According to r²SCAN, SmAuSb2 (P4/nmm) has a median phonon energy weighted by contribution to the resistivity at 77 K of 11 meV.
At the r²SCAN with spin–orbit coupling level, p-type carriers in ScGeF₇ (P2₁/m) (remark: The holes are so heavy that they may hop rather than move in bands, which the calculation assumes) shows a 300 K Seebeck coefficient when doped to 1e+18 carriers per cubic centimeter of 703 μV/K, a 300 K Seebeck coefficient when doped to 1e+19 carriers per cubic centimeter of 504 μV/K, a 300 K Seebeck coefficient when doped to 1e+20 carriers per cubic centimeter of 308 μV/K and a 300 K Seebeck coefficient when doped to 1e+21 carriers per cubic centimeter of 128 μV/K.
According to r²SCAN, MgZr(SO₄)₃ (R3c) has a n_o of 1.602 and a refractive index for light polarized along the c axis of 1.581.
At the r²SCAN+rVV10 level, RbAuI₃ (C2/m) shows a vibrational free energy F_vib at T = 50 K of 10 meV per atom, a vibrational free energy F_vib at T = 100 K of -3 meV per atom, a vibrational free energy F_vib at T = 200 K of -44 meV per atom, a vibrational free energy F_vib at T = 298 K of -98 meV per atom, a vibrational free energy F_vib at T = 600 K of -306 meV per atom and a vibrational free energy F_vib at T = 1000 K of -642 meV per atom.